Task: estimate the r²SCAN+rVV10 result for Cs7Cu2Cl11 (P-1, #2) (remark: the magnetic order is undecided).
Answer: magnetization M 0.1 μB per atom

Q: What does DFT-r2SCAN give for LaMnAsO6 (P312)?
A: The magnetization M is 0.0 μB per atom.

Q: What does DFT-r2SCAN give for Zr2Cu2Be15 (R-3m)?
A: The magnetization M is 0.0 μB per atom.

Measurements on MnCoSb (Fm-3m superstructure of C1b) find a saturation moment per atom of 1.27 μB (stoichiometric bulk sample).
Task: estimate the DFT-r2SCAN result for MnCoSb (Pnma, #62).
Answer: magnetization M 1.7 μB per atom

Q: What does r²SCAN+rVV10 give for CsTlAg2Se2 (P4mm, #99)?
A: The magnetization M is 0.0 μB per atom.

Task: estimate the r²SCAN+rVV10 result for CsLiZnS2 (P4222, #93).
Answer: magnetization M 0.0 μB per atom

Task: estimate the DFT-r2SCAN result for CaLaF5 (I41md, #109).
Answer: magnetization M 0.0 μB per atom

Task: estimate the DFT-r2SCAN result for LiCeCo (Pnma, #62).
Answer: magnetization M 0.0 μB per atom

Task: estimate the DFT-r2SCAN result for TiNbZn6 (Fm-3m, #225).
Answer: magnetization M 0.2 μB per atom

Q: What does r²SCAN+rVV10 give for MnNi3Be4 (R-3m, #166)?
A: The magnetization M is 0.0 μB per atom.

Task: estimate the DFT-r2SCAN result for Ca2Pd3B (R-3m, #166).
Answer: magnetization M 0.0 μB per atom

Q: What does HSEsol give for chalcopyrite ZnSiP2 (I-42d)?
A: The magnetization M is 0.0 μB per atom.

Task: estimate the DFT-HSE06 result for high-pressure cubic PdF2.
Answer: magnetization M 0.0 μB per atom

Q: What does DFT-r2SCAN give for ScRh2Zn5 (R-3m, #166)?
A: The magnetization M is 0.0 μB per atom.

Q: What does r²SCAN+rVV10 give for NaBaAu2Sb2 (P-3m1, #164)?
A: The magnetization M is 0.0 μB per atom.

Q: What does DFT-r2SCAN give for Hf3NiRh2As3 (P3m1, #156)?
A: The magnetization M is 0.0 μB per atom.

Q: What does DFT-PBE give for CoBeP (Pnma, #62)?
A: The magnetization M is 0.0 μB per atom.

Task: estimate the r²SCAN0 result for LiBF4 (I-4, #82).
Answer: magnetization M 0.0 μB per atom

Q: What does DFT-r2SCAN give for BaAl2Se4 (I422, #97)?
A: The magnetization M is 0.0 μB per atom.

Task: estimate the r²SCAN+rVV10 result for Tl2TiF6 (Fm-3m, #225).
Answer: magnetization M 0.0 μB per atom

Task: estimate the DFT-PBE result for Ge3O3(BO3)2 (P-6m2, #187).
Answer: magnetization M 0.0 μB per atom

Task: estimate the DFT-r2SCAN result for Rb2HgNiF6 (Fm-3m, #225).
Answer: magnetization M 0.0 μB per atom

Task: estimate the DFT-r2SCAN result for Ta3O7F (Imm2, #44).
Answer: magnetization M 0.0 μB per atom

Q: What does r²SCAN+U give for Ba2FeWO6 (P-6m2, #187)?
A: The magnetization M is 0.0 μB per atom.

Task: estimate the DFT-HSE06 result for CaVHO2 (P4/mmm, #123).
Answer: magnetization M 0.0 μB per atom

Task: estimate the DFT-PBE result for Tl2Ca2Se3 (R-3m).
Answer: magnetization M 0.0 μB per atom

Task: estimate the DFT-r2SCAN result for KTiSe2 (R-3m, #166) (remark: the magnetic order is undecided).
Answer: magnetization M 0.0 μB per atom

Q: What does r²SCAN+rVV10 give for GdPdZnGa3 (Cmcm, #63)?
A: The magnetization M is 0.0 μB per atom.

Task: estimate the r²SCAN+rVV10 result for ScAl(SH)2S2 (P1, #1).
Answer: magnetization M 0.0 μB per atom

Task: estimate the DFT (LDA) result for EuIrSn2 (Cmcm, #63).
Answer: magnetization M 0.0 μB per atom

Q: What does DFT-r2SCAN give for LaIrC2 (Cc)?
A: The magnetization M is 0.0 μB per atom.

Q: What does r²SCAN+rVV10 give for VBr4 (P2/m) (remark: the magnetic order is undecided)?
A: The magnetization M is 0.2 μB per atom.